DFT results

Ni₅Ba₆O₁₅ (R32) was studied in PBEsol, where its net spin moment equals 0.1 μB per atom.
Ag2CoGeSe4 (Pmn21) (spins 90° spiral) was studied in PBEsol, where its net spin moment equals 0.0 μB per atom.
Within r²SCAN, Pd₆MnTa (P4/mmm) is found to have a net spin moment of 0.6 μB per atom.
Within optB86b-vdW, Mn₂MoB₄ (Immm) is found to have a net spin moment of 0.5 μB per atom.
VBr₂Cl (Ama2) was studied in r2SCAN+rVV10, where its net spin moment equals 0.5 μB per atom.
Within AM05, CsRbIrCl4Br2 (I-4m2) (+3.6% biaxial strain in the (001) plane) is found to have a net spin moment of 0.1 μB per atom.
Al₃Fe₄Mn (P4/mmm) ([001] axis strained by +2%, remaining dimensions unchanged) was studied in r²SCAN (remark: doubtful: it relaxed to a cell whose proportions differ from the given one's by over 8%), where its net spin moment equals 1.5 μB per atom.
Within PBEsol, Ni₂PtFe₂Mn (Pmmm) is found to have a net spin moment of 1.7 μB per atom.
Within MS1, Fe5Sn (P4/mmm) is found to have a net spin moment of 2.1 μB per atom.
CrAl3 (I4/mmm) (+2% uniaxial strain along [001]) was studied in PBEsol (remark: not the ground state), where its net spin moment equals 0.5 μB per atom.
Within BEEF-vdW, CrZn₂S₄ (Fmm2) is found to have a net spin moment of 0.3 μB per atom.
RuLiCs₂C₆N₆ (Fm3̄m) was studied in PBEsol+SOC, where its net spin moment equals 0.1 μB per atom.
AlMn₃Nb₂ (P4/mmm) (same cell size and shape as V₂Mn₃Al) was studied in r2SCAN-L, where its net spin moment equals 0.3 μB per atom.
Within LDA, L12 trinickel aluminide is found to have a net spin moment of 0.1 μB per atom. When it is measured, the saturation moment per atom is 0.0575 μB (L12).
MnMgRb₂F₆ (Fm3̄m) (in the ferromagnetic phase) was studied in MS2, where its net spin moment equals 0.5 μB per atom.
TiMnPtTl (F-43m) was studied in WC (remark: doubtful), where its net spin moment equals 0.7 μB per atom.
Mn₂GeCl₆ (C2/m) (same cell size and shape as Mn₂GeBr₆) was studied in HISS, where its net spin moment equals 1.1 μB per atom.
Within PBEsol+SOC, AlB2-type manganese diboride (strained +3.38% in shear between [11̄00] and [0001]) is found to have a net spin moment of 0.0 μB per atom. In experiments on unstrained MnB2 (P6/mmm), the saturation moment per atom is 0.19 μB (per Mn atom, corrected for Mn3B4 impurity).
Within BEEF-vdW, CoGeF₄ (C2/c) (at 3 GPa) is found to have a net spin moment of 0.5 μB per atom.
Within HSE06, RbAmO2F2 (R-3m) is found to have a net spin moment of 0.7 μB per atom.
Mn2SeTe (Pmmn) (+1% biaxial strain in the (001) plane) was studied in r²SCAN (remark: not the ground state), where its net spin moment equals 2.5 μB per atom.
Within HSE06, RhLi₂Cs₂O₄ (Immm) is found to have a net spin moment of 0.1 μB per atom.
Within r²SCAN, Co₃N₂ (I4/mmm) is found to have a net spin moment of 0.2 μB per atom.
Within r²SCAN, gadolinium cuprate (Gd₂CuO₄) (I4/mmm) is found to have a net spin moment of 2.0 μB per atom.
Within HISS, UNi2Al3 (P6/mmm) (remark: not the ground state) is found to have a net spin moment of 0.4 μB per atom.
Co₄IrTi (F4̄3m) (+1.2% [001] uniaxial strain) was studied in PBEsol, where its net spin moment equals 1.0 μB per atom.
Cu3Au-type Ni₃Pt was studied in LDA, where its net spin moment equals 0.5 μB per atom. In experiments on it, the saturation moment per atom is 0.38 μB (Cu3Au type (L1_2), ordered, annealed, ordered; extrapolated to 0 K).
Within LDA+U, VInCsCl₆ (P312) (ferromagnetic alignment) is found to have a net spin moment of 0.3 μB per atom.
Within PBEsol, Fe12Mn3Ni (Pm-3m) is found to have a net spin moment of 1.8 μB per atom.
CoMn₅Si₆ (Immm) was studied in BEEF-vdW (remark: not the ground state), where its net spin moment equals 0.7 μB per atom.
vanadium(III) bromide (VBr₃) (C2/m) (in the ferromagnetic phase) was studied in r²SCAN, where its net spin moment equals 0.5 μB per atom.
Within MS-PBEl, Sn₂Mn₂Lu (I4/mmm) (remark: not the ground state) is found to have a net spin moment of 1.0 μB per atom.